h-BN (P63/mmc), Be on B's site next to interstitial H
functional: HSE
metastable transition level ε(-1/0) measured from the VBM: 5.22 eV
metastable transition level ε(-1/0) measured down from the CBM: 0.33 eV
metastable transition level ε(-2/-1) measured from the VBM: 3.24 eV
metastable transition level ε(-2/-1) measured down from the CBM: 2.31 eV

LiHSeO₃(102) surface (P2₁2₁2₁, #19), top layer LiHO₂, then O
functional: r²SCAN
outward displacement of the outermost H atoms relative to the slab centre: -0.67 Å
outward displacement of the outermost O atoms relative to the slab centre: -0.10 Å
outward displacement of the outermost Li atoms relative to the slab centre: -0.36 Å

Ga₂SeS₂(110) surface (I4₁md, #109), top layer Ga, then a half layer of S and Se, from the bulk band edges
functional: r2SCAN+rVV10
electron affinity: 3.23 eV

m-ZrO₂, (Ta_Zr + Sr_Zr) complex
functional: HSE
remark: the host may rearrange around Sr_Zr–Ta_Zr(+1); the host may rearrange around Sr_Zr(0)
Eb (> 0 is attractive) for Sr_Zr× + Ta_Zr• → (Sr_Zr–Ta_Zr)•: 0.08 eV

CdPdF₆ (R3̄, #148), V_F
functional: r2SCAN with HSE06 band edges
ZPL position for electron capture by a center of charge +1: 2.52 eV
Franck–Condon shift for electron capture at charge +1: 0.80 eV
mean phonon energy Eph for capture of an electron by the +1 charge state: 65 meV
S (Huang–Rhys, lower bound) for e⁻ capture at q = +1: 12.2
classical NMP barrier (e⁻ capture, initial charge state +1): 0.92 eV
photoluminescence peak energy for radiative recombination of a conduction-band electron with the defect in charge state +1: 1.72 eV

V2Te2O9 (P21/c), Si on V's site, site 4e at 0.29 0.54 0.26
functional: r2SCAN with HSE06 band edges
number of unpaired spins in charge state +2: 1
number of unpaired spins in charge state +1: 0.00
number of unpaired spins in charge state 0: 1
number of unpaired spins in charge state -1: 0.00

Sm2O2(CN2) (P-3m1), O vacancy, in the growth that favours it most
functional: r2SCAN with HSE06 band edges
remark: further charges may be stable
formation energy in the -4 charge state with the Fermi level at the valence band maximum: 22.36 eV

α-SnO, Hᵢ
functional: HSE
remark: shallow levels aren't counted
stable charge state for all Fermi levels in the gap: 1 e

BaCoS₂ (P1̄, #2)
functional: r²SCAN
magnetic moment: 0.00 Bohr magnetons per atom

Sc₄As₃Se(010) surface (Cmmm, #65), top layer Sc₂As₂, then Sc₂AsSe
functional: r²SCAN
work function φ: 3.77 eV

FeCr₂Se₄(100) surface (C2/m, #12), top layer a half layer of Fe, then Se
functional: r²SCAN
outward displacement of the outermost Fe atoms relative to the slab centre: -0.55 Å

Ca₄NiO₆ (R3̄c, #167), Ca_Ni
functional: r2SCAN with HSE06 band edges
remark: further charges may be stable
luminescence band width at 300 K for capture of an electron by the defect with charge -1: 0.48 eV

SrAgTeF(102) surface (P4/nmm, #129), top layer AgF, then Te
functional: r²SCAN
surface energy: 0.40 J m-2

Mg₃TeO₆ (R3, #146), Mg_Te
functional: HSE
transition level ε(-4/-3) measured from the VBM: 4.20 eV
transition level ε(-4/-3) measured down from the CBM: 0.84 eV

Bi₂O₃ (P2₁/c, #14), Mg_Bi, Wyckoff site 4e at 0.07, 0.13, 0.16, growth conditions giving the lowest defect formation energy
functional: r2SCAN with HSE06 band edges
remark: further charges may be stable
formation energy in the +1 charge state with the Fermi level at the valence band maximum: 0.91 eV
formation energy in the -1 charge state with the Fermi level at the valence band maximum: 2.49 eV

YPdGa(100) surface (Pnma, #62), top layer Y, then Y and, on the other side, top layer Ga, then Pd
functional: r²SCAN
average surface energy of the two slab faces: 1.39 J m-2
mean tensile surface stress averaged over in-plane directions: 0.8 N/m

cubic perovskite SrSiO₃, Eu_Sr
functional: r2SCAN with HSE06 band edges
number of unpaired spins in charge state +1: 6
number of unpaired spins in charge state 0: 7

MnP₄ (Cc, #9), excess electron self-trapped as a small polaron
functional: r²SCAN
E_trap: 0.05 eV
level position below the CBM: 0.28 eV
strain energy of the distorted lattice: 0.23 eV

LaPdSbO₆ (P312, #149), Pd_La
functional: HSE
remark: further charges may be stable
transition level ε(+1/+3) measured from the VBM: 0.27 eV
transition level ε(+1/+3) measured down from the CBM: 3.28 eV
transition level ε(0/+1) measured from the VBM: 0.65 eV
transition level ε(0/+1) measured down from the CBM: 2.90 eV
transition level ε(-1/0) measured from the VBM: 0.82 eV
transition level ε(-1/0) measured down from the CBM: 2.73 eV

WSeS (P3̄m1, #164), W-site vanadium, growth conditions giving the lowest defect formation energy
functional: r2SCAN+rVV10 with HSE06 band edges
formation energy in the 0 charge state with the Fermi level at the valence band maximum: 0.47 eV
formation energy in the -1 charge state with the Fermi level at the valence band maximum: 0.56 eV

Bi4Te5Se (C2/m), (201) surface, ending in half a plane of Se over Te
functional: r2SCAN+rVV10
outward displacement of the outermost Se atoms relative to the slab centre: -0.23 Å

Ca₄PtO₆ (R3̄c, #167), neutral V_Pt, Pt-rich limit
functional: r²SCAN
formation enthalpy: 5.94 eV

Ti₄C₃O(201) surface (Cmmm, #65), top layer Ti₄C₃O, then Ti₄C₃O
functional: r²SCAN
mean of the two principal surface stresses (tension positive): 3.1 N/m

In4As3P (Pmm2), (010) surface, ending in InP over InAs, from the bulk band edges
functional: r2SCAN+rVV10
electron affinity: 4.83 eV